First-principles data

At the DFT (r2SCAN) level, VCuBi2O7 [P-1, triclinic] shows a K/G of 2.19, a longitudinal speed of sound of 4.14 km/s, a transverse elastic wave velocity v_t of 2.21 km/s, an average sound velocity of 2.47 km/s, a Debye temperature θ_D of 307 K and a theoretical minimum κ_L of 0.83 W m⁻¹ K⁻¹.

At the DFT (r2SCAN) level, PdBaNaH3 [P63/mmc, hexagonal] shows a K/G of 2.84, a longitudinal speed of sound of 3.48 km/s, a transverse elastic wave velocity v_t of 1.71 km/s, an average sound velocity of 1.92 km/s, a Debye temperature θ_D of 226 K and a theoretical minimum κ_L of 0.60 W m⁻¹ K⁻¹.

According to DFT (r2SCAN), In7Pt2La [I4/mmm, tetragonal] (remark: metallic, and in good metals electrons carry most of the heat) has a K/G of 1.97, a longitudinal speed of sound of 3.80 km/s, a transverse elastic wave velocity v_t of 2.09 km/s, an average sound velocity of 2.33 km/s, a Debye temperature θ_D of 242 K and a theoretical minimum κ_L of 0.54 W m⁻¹ K⁻¹.

According to r2SCAN+rVV10, Sr6Sb3O2 [I4/mmm] (remark: metallic, and in good metals electrons carry most of the heat) has a K/G of 2.17, a longitudinal speed of sound of 3.93 km/s, a transverse elastic wave velocity v_t of 2.10 km/s, an average sound velocity of 2.35 km/s, a Debye temperature θ_D of 225 K and a theoretical minimum κ_L of 0.47 W m⁻¹ K⁻¹.

According to DFT (r2SCAN), NiMnLaGe2 [I-4m2, tetragonal] (remark: metallic, and in good metals electrons carry most of the heat) has a K/G of 1.91, a longitudinal speed of sound of 4.86 km/s, a transverse elastic wave velocity v_t of 2.70 km/s, an average sound velocity of 3.01 km/s, a Debye temperature θ_D of 339 K and a theoretical minimum κ_L of 0.82 W m⁻¹ K⁻¹.

At the DFT (r2SCAN) level, ordered Ba0.5Sr0.5In [Pmm2, orthorhombic] (remark: metallic, and in good metals electrons carry most of the heat) shows a K/G of 1.91, a longitudinal speed of sound of 2.78 km/s, a transverse elastic wave velocity v_t of 1.55 km/s, an average sound velocity of 1.72 km/s, a Debye temperature θ_D of 156 K and a theoretical minimum κ_L of 0.30 W m⁻¹ K⁻¹.

At the DFT (r2SCAN) level, CuBiOS [P4/nmm, tetragonal] shows a K/G of 2.56, a longitudinal speed of sound of 4.18 km/s, a transverse elastic wave velocity v_t of 2.12 km/s, an average sound velocity of 2.38 km/s, a Debye temperature θ_D of 280 K and a theoretical minimum κ_L of 0.74 W m⁻¹ K⁻¹.

At the r2SCAN+rVV10 level, Sr2OIF [Cmme] shows a K/G of 2.03, a longitudinal speed of sound of 3.43 km/s, a transverse elastic wave velocity v_t of 1.87 km/s, an average sound velocity of 2.09 km/s, a Debye temperature θ_D of 215 K and a theoretical minimum κ_L of 0.48 W m⁻¹ K⁻¹.

According to r2SCAN+rVV10, Ba6As3O2 [I4/mmm] (remark: metallic, and in good metals electrons carry most of the heat) has a K/G of 2.51, a longitudinal speed of sound of 3.53 km/s, a transverse elastic wave velocity v_t of 1.80 km/s, an average sound velocity of 2.02 km/s, a Debye temperature θ_D of 189 K and a theoretical minimum κ_L of 0.39 W m⁻¹ K⁻¹.

At the r2SCAN+rVV10 level, Y5Sb4Te [Immm, orthorhombic] (remark: metallic, and in good metals electrons carry most of the heat) shows a K/G of 1.58, a longitudinal speed of sound of 4.52 km/s, a transverse elastic wave velocity v_t of 2.65 km/s, an average sound velocity of 2.94 km/s, a Debye temperature θ_D of 283 K and a theoretical minimum κ_L of 0.57 W m⁻¹ K⁻¹.

According to DFT (r2SCAN), GaYSr2S5 [Cmc21, orthorhombic] has a K/G of 1.81, a longitudinal speed of sound of 4.73 km/s, a transverse elastic wave velocity v_t of 2.67 km/s, an average sound velocity of 2.97 km/s, a Debye temperature θ_D of 306 K and a theoretical minimum κ_L of 0.67 W m⁻¹ K⁻¹.

According to r2SCAN+rVV10, HgZnSe2 [I-42d] has a K/G of 3.00, a longitudinal speed of sound of 3.55 km/s, a transverse elastic wave velocity v_t of 1.70 km/s, an average sound velocity of 1.92 km/s, a Debye temperature θ_D of 194 K and a theoretical minimum κ_L of 0.45 W m⁻¹ K⁻¹.